| formula | space group | theory | result |
|---|---|---|---|
| orthorhombic Al6Cu6Ti | Immm | r²SCAN | elastic stiffness constant C11 241 GPa; elastic stiffness constant C12 67.0 GPa; elastic stiffness constant C13 86.3 GPa; elastic stiffness constant C22 287 GPa; elastic stiffness constant C23 59.6 GPa; elastic stiffness constant C33 265 GPa |
| low-temperature phase BiMn | - | r²SCAN | elastic stiffness constant C11 86.9 GPa; elastic stiffness constant C12 43.2 GPa; elastic stiffness constant C13 34.8 GPa; elastic stiffness constant C33 57.9 GPa; elastic stiffness constant C44 38.2 GPa |
| orthorhombic Al2Au3La | Cmcm | r²SCAN | elastic stiffness constant C44 48.7 GPa; elastic stiffness constant C55 38.1 GPa; elastic stiffness constant C66 26.5 GPa |
| rhombohedral Y8As3PS3 | R-3m | r²SCAN | elastic stiffness constant C11 146 GPa; elastic stiffness constant C12 40.2 GPa; elastic stiffness constant C13 54.1 GPa; elastic stiffness constant C33 135 GPa; elastic stiffness constant C44 63.9 GPa; elastic stiffness constant C14 -16.8 GPa |